Crystal; Symmetry; Case; experimental value; Functional; Conduction band minimum below the vacuum level [eV]
zinc-blende GaSb; #216; (110)-oriented surface, slab thickness = 6.6 Å; electron affinity = 4.06 eV (single crystal, (110) face, photoelectric threshold minus gap); r2SCAN+D4; 4.6